Simulation summary

r²SCAN predicts that RuCu4Zn2 (R-3m) has a ΔE_f of 0.0 eV atom⁻¹.